First-principles data

At the HSE level, potassium on the magnesium site (KMg) in normal spinel magnesium aluminate (remark: not checked against measurements) shows an emission width at 300 K (electron capture at charge 0) of 0.82 eV.
At the HSE level, silver on the lithium site (AgLi) in ferroelectric lithium niobate in R3c (remark: a less sure level; a charge may not be stable) shows an emission width at 300 K (electron capture at charge +1) of 0.75 eV.
At the DD-RSH-CAM level, interstitial tungsten (W_i) in ZnMgSe2 in P-4m2 (an ordered alloy) (remark: a lower state may be missing; this method missed its lab check on levels) shows an emission width at 300 K (electron capture at charge +3) of 0.30 eV.
At the DD-RSH-CAM level, copper on the gallium site (CuGa) in AlGa7As8 in F-43m (an ordered alloy, on the 4a site with 4 As neighbours at a mean 2.46 Å) (remark: may be too deep; this method missed its lab check on levels) shows an emission width at 300 K (hole capture at charge -2) of 0.23 eV.
According to HSE, manganese on the zinc site (MnZn) in ZnMgO2 in Pmc21 (an ordered alloy) (remark: this method missed its lab check on levels) has an emission width at 300 K (electron capture at charge +1) of 0.81 eV.
At the DD-RSH-CAM level, niobium on the aluminum site (NbAl) in AlGa3P4 in P-43m (an ordered alloy) shows an emission width at 300 K (electron capture at charge +1) of 0.22 eV.
According to HSE, manganese on the indium site (MnIn) in Al3InP4 in P-43m (an ordered alloy) (remark: this method missed its lab check on levels) has an emission width at 300 K (electron capture at charge 0) of 0.29 eV.
According to HSE, interstitial tantalum (Ta_i) in zircon (ZrSiO4) (remark: a lower state may be missing; a charge may not be stable; this method missed its lab check on levels) has an emission width at 300 K (electron capture at charge +4) of 0.67 eV.
At the DD-RSH-CAM level, Ce on Pb's site in tetragonal PbTiO3 in P4mm (remark: not checked against measurements) shows an emission width at 300 K (electron capture at charge +2) of 0.71 eV.
According to DD-RSH-CAM, Pt on Al's site in InAlP2 in P-4m2 has an emission width at 300 K (electron capture at charge 0) of 0.26 eV.
According to DD-RSH-CAM, platinum on the boron site (PtB) in cubic boron arsenide in F-43m has an emission width at 300 K (electron capture at charge +1) of 0.21 eV.
At the DD-RSH-CAM level, interstitial manganese (Mn_i) in CuAu-ordered AlGaAs2 in P-4m2 (an ordered alloy) (remark: a lower state may be missing; a less sure level; this method missed its lab check on levels) shows an emission width at 300 K (hole capture at charge +1) of 0.42 eV.
According to DD-RSH-CAM, tantalum on the cadmium site (TaCd) in CdTe (cadmium telluride) has an emission width at 300 K (electron capture at charge +2) of 0.25 eV.
At the HSE level, hafnium on the zinc site (HfZn) in Zn4SeS3 in P-43m (an ordered alloy) shows an emission width at 300 K (hole capture at charge +1) of 0.35 eV.
According to HSE, potassium on the yttrium site (KY) in Al3YN4 in Cm (an ordered alloy) has an emission width at 300 K (electron capture at charge -1) of 0.60 eV.
At the HSE level, interstitial aluminum (Al_i) in orthorhombic molybdenum trioxide (remark: a lower state may be missing; this method missed its lab check on levels) shows an emission width at 300 K (hole capture at charge +2) of 0.59 eV.
According to HSE, interstitial Cr in rhombohedral Bi2Se3 in R-3m (remark: a lower state may be missing; a charge may not be stable; this method missed its lab check on levels) has an emission width at 300 K (electron capture at charge +3) of 0.29 eV.
At the HSE level, cerium on the strontium site (CeSr) in cubic strontium titanate (remark: not checked against measurements) shows an emission width at 300 K (electron capture at charge +2) of 0.69 eV.
At the DD-RSH-CAM level, rhenium on the magnesium site (ReMg) in Zn7MgSe8 in F-43m (an ordered alloy) shows an emission width at 300 K (electron capture at charge +2) of 0.28 eV.
According to DD-RSH-CAM, Br on F's site in orthorhombic YF3 in Pnma (on the 4c site with 3 Y + 8 F neighbours at a mean 2.63 Å) (remark: a charge may not be stable) has an emission width at 300 K (electron capture at charge +1) of 0.76 eV.
At the DD-RSH-CAM level, Pt on Ge's site in rutile GeO2 in P42/mnm shows an emission width at 300 K (electron capture at charge +1) of 0.67 eV.